1. Ga2GeO5 [Cmcm, No. 63]: DFT (r2SCAN) depth of the self-trapped hole's level 2.15 eV, hole self-trapping energy 0.741 eV
2. SrB4O7 [Pmn21]: DFT (r2SCAN) depth of the self-trapped hole's level 2.50 eV, hole self-trapping energy 1.02 eV
3. Mg2GeO4 [Fd-3m]: DFT (r2SCAN) depth of the self-trapped hole's level 1.87 eV, hole self-trapping energy 0.637 eV
4. Zn3Mo2O9 [P21/m]: DFT (r2SCAN) depth of the self-trapped hole's level 0.92 eV, hole self-trapping energy 0.36 eV
5. BaAlF5 [P212121]: DFT (r2SCAN) depth of the self-trapped hole's level 4.56 eV, hole self-trapping energy 1.844 eV
6. AgMg2AlS4 (silver magnesium aluminum sulfide) [I-42m, No. 121]: DFT (r2SCAN) depth of the self-trapped hole's level 0.47 eV, hole self-trapping energy 0.16 eV
7. zircon-type scandium orthoarsenate [I41/amd, No. 141]: DFT (r2SCAN) depth of the self-trapped hole's level 2.04 eV, hole self-trapping energy 0.542 eV
8. Aurivillius-phase calcium bismuth tantalate [Cmc21, No. 36]: DFT (r2SCAN) depth of the self-trapped hole's level 1.34 eV, hole self-trapping energy 0.53 eV
9. Sr3B2S6 [C2/c, No. 15]: DFT (r2SCAN) depth of the self-trapped hole's level 0.97 eV, hole self-trapping energy 0.27 eV
10. Y(NO3)3 [P21/c]: r2SCAN+rVV10 depth of the self-trapped hole's level 2.52 eV, hole self-trapping energy 1.084 eV
11. hafnium molybdate [P213, No. 198]: DFT (r2SCAN) depth of the self-trapped hole's level 2.64 eV, hole self-trapping energy 0.964 eV
12. Cs2GaF5 (cesium gallium fluoride) [P4/mmm, No. 123]: r2SCAN+rVV10 depth of the self-trapped hole's level 4.10 eV, hole self-trapping energy 1.591 eV
13. CaPbO2 (calcium lead oxide) [Pmmn, No. 59]: r2SCAN+rVV10 depth of the self-trapped hole's level 0.89 eV, hole self-trapping energy 0.143 eV
14. Cs2TeOF4 [Cmcm, No. 63]: r2SCAN+rVV10 depth of the self-trapped hole's level 3.38 eV, hole self-trapping energy 1.619 eV
15. NaBa3NbO6 [R-3c]: DFT (r2SCAN) depth of the self-trapped hole's level 1.91 eV, hole self-trapping energy 0.695 eV
16. Bi2TiO5 (bismuth titanium oxide) [Cmc21, No. 36]: DFT (r2SCAN) depth of the self-trapped hole's level 1.20 eV, hole self-trapping energy 0.428 eV